First-principles data

According to DFT (LDA), orthorhombic ZnAl3Pd2Pt2 (Fmm2, No. 42) has an average DOS within approximately ±0.4 eV of the Fermi level of 0.363 states/eV per atom. According to DFT-r2SCAN, monoclinic SnAl4GeSi2O14 (Cm, No. 8) has a cell volume per atom of 10.8 Å³/atom. According to DFT-PBEsol, the (0001) surface of CrSn2 (P6222) (7.4 Å film) has a surface energy per unit area of 0.59 J/m^2. At the DFT-PBEsol level, the Sb_Si defect (9-fold site) in trigonal Pt2Si (P31m, No. 157) (substituted fraction x = 1/9) shows a cell parameter a of 6.629 angstrom, a unit-cell parameter c of 3.500 angstrom, an average bond length at the dopant site (9 nearest neighbors) of 2.651 angstrom and a relative change in volume per atom of 3.028 %. According to MACE-MPA-0 (machine-learned potential), the (010) surface of Si3Ge2Sn (Imm2) (4.0 Å film, hydrogen-capped) has an E_surf with the bulk solid and H2 molecules as reference states of 0.124 J/m^2. According to DFT-PBEsol, the Hg_Ga defect in rhombohedral AlGaO3 (R-3, No. 148) (substituted fraction x = 1/8) has an energy of substitution of 6.34 eV. According to DFT-PBEsol, the (010) facet of orthorhombic Pt2TaSc (Amm2, No. 38) (slab thickness = 7.3 Å) has an E_vac − E_F of 4.06 eV. According to MACE-MPA-0 (machine-learned potential), MgCd4ZnSe5S (Pm) has a cell volume per atom of 27.9 Å³/atom. At the DFT-PBEsol level, rhombohedral ZrHfCN (R3m, No. 160) shows a heat of formation of -1.53 eV per atom. At the DFT-r2SCAN level, the (001) facet of CrB-type NiB (slab thickness = 8.9 Å) shows an E_vac − E_F of 5.25 eV. According to DFT-r2SCAN, the (11-20) facet of rhombohedral In5P3As2 (R3m, No. 160) (slab thickness = 6.4 Å) has a VBM depth below vacuum of 5.31 eV. At the DFT (LDA) level, tetragonal GeSi5N8 (I-4, No. 82) shows a computed maximum gap around the Fermi energy of 3.441 eV and a computed energy separation between the highest filled and lowest empty states of 3.441 eV. According to DFT-PBE, a neutral O vacancy (3-fold site) in β-Mn2V2O7 (C2/m) (33-atom cell, from the pure elements) has an E_form of 4.28 eV. At the r²SCAN+D3(BJ) level, a sheet of In4Ga2TeSe5 (Cm) (1 layer) shows a VBM depth below vacuum of 5.74 eV. According to r²SCAN+rVV10, a two-dimensional crystal of trigonal MoSSe (P-3m1, No. 164) (4-layer-thick film) has a VBM depth below vacuum of 4.79 eV. At the HSE06@PBE level, tetragonal HgCsF3 (P4/mmm, No. 123) (+2% biaxial strain in the (001) plane) shows a computed maximum gap around the Fermi energy of 2.473 eV and a computed energy separation between the highest filled and lowest empty states of 2.473 eV.